Computed values

[ωB97M-V//r2SCAN+rVV10] amorphous HfO2 with 6.7×10¹⁴ OH/cm², reaction O-H* + Hf(NMe2)4 → O-Hf(NMe2)3* + HNMe2 (Hf(NMe2)4 = tetrakis(dimethylamido)hafnium) at a full inhibitor layer of 1,2,4-triazole (bound by triazole + OH* → C2H2N3* + H2O; 4.2 per nm²), lateral cell area: 1.19 nm² (remark: not checked against measurements; a surface atom is drawn up, over an unknown barrier; one patch of a glass that a learned potential made): E(adsorbed products) − E(separated reactants) = -0.53 eV, reaction energy including product desorption, relative to the separated reactants = -0.09 eV
[ωB97M-V/SMD//B3LYP-D4 with 12 explicit outer waters plus a DLPNO-CCSD(T) correction found without them] 2-electron reduction of aqueous [SbF(OH)5]⁻ to [SbF(OH)3]⁻ with uptake of 2 H⁺ and loss of 2 H2O (remark: the method's mean absolute error on like measurements is 0.09 V): standard electrode potential vs SHE = 0.39 V
[rev-vdW-DF2] Ni(CH3NC(CH2)NCH3)(Me-amd) adsorbed on Si-terminated NiSi2(111), Me-amd: N,N'-dimethylacetamidinate: shortest adsorbate-to-substrate Ni–Si bond distance = 2.32 Å, shortest Ni(adsorbate)–Ni(surface) bond length = 2.55 Å, shortest adsorbate-to-substrate C–Si bond distance = 2.00 Å, shortest adsorbate-to-substrate N–Si bond distance = 1.80 Å, length of the longest C-C bond within the adsorbed species = 1.51 Å, d_max(Ni-N) within the adsorbate = 2.06 Å
[r2SCAN+rVV10] wurtzite Al0.75Sc0.25N(0001) capacitor with Zr(0001) electrodes under short-circuit boundary conditions, 8 cation planes thick, ordered alloy with zigzag chains of the rarer cation, hcp Zr strained to fit the film, single domain, planes counted from the interface that the polarization points away from (remark: not checked against measurements; an interface reacted): layer-resolved out-of-plane cation–anion polar shift (cation layer 1) = 2.14 Å, layer-resolved out-of-plane cation–anion polar shift (cation layer 2) = 0.57 Å, layer-resolved out-of-plane cation–anion polar shift (cation layer 3) = 0.57 Å, layer-resolved out-of-plane cation–anion polar shift (cation layer 4) = 0.57 Å, layer-resolved out-of-plane cation–anion polar shift (cation layer 5) = 0.57 Å, layer-resolved out-of-plane cation–anion polar shift (cation layer 6) = 0.57 Å
[HISS] oxygen vacancy in amorphous indium–gallium–zinc oxide (In:Ga:Zn atomic ratio 2:1:2), S3 (161-atom structural model) (remark: a learned potential made the glass; not checked against measurements): (+2/0) charge transition level below the conduction band minimum, between the most stable site of each charge state = -0.03 eV
[PBEsol ΔSCF on r2SCAN+rVV10 geometries] α-cristobalite SiO2(101) slab with single (Q3) silanols at a coverage of 4.9 nm⁻², S atom (in C2H7HfO2S; bonded to H and Hf; accepting an H bond from O) of the adsorbed product of the step O-Hf(OMe)3* + H2S → O-Hf(OMe)2(SH)* + MeOH (earlier: Hf(OMe)4 monomer binds at O-H and loses OMe as MeOH), adsorption density 0.61 nm⁻² (remark: not checked against measurements; the product may have lower forms): EB(S 2p3/2) − EB(S 2p3/2 of S bonded to 2 H in gas-phase H2S) = -2.15 eV
[r2SCAN+rVV10] hydrogen-terminated silicon (111) with one hydrogen atom on every surface atom, band of the umbrella of CH3 bonded to C (3 modes per cell) at the reacting site after the step Si-H* + Hf(NEtMe)4 → Si-Hf(NEtMe)3* + HNEtMe, lateral cell size 1.2 nm² (remark: the product may have lower forms): ν̃_harm of the band's lowest-wavenumber component = 1379 cm⁻¹, highest harmonic frequency in the band = 1384 cm⁻¹
[PBEsol on r2SCAN+rVV10 geometries] layered Ruddlesden-Popper perovskite Ca3Ti2O7, (001) film at 0% biaxial strain, space group Cmc21, the ideal Ruddlesden-Popper cell's axes a ≤ b (remark: not checked against measurements): mean Z*aa(Ca) = 2.38 e, bb component of the Born effective charge tensor averaged over Ca sites = 2.38 e, mean Born effective charge Z*cc of Ca = 2.62 e, mean Z*aa(Ti) = 6.76 e, bb component of the Born effective charge tensor averaged over Ti sites = 6.76 e, mean Born effective charge Z*cc of Ti = 5.78 e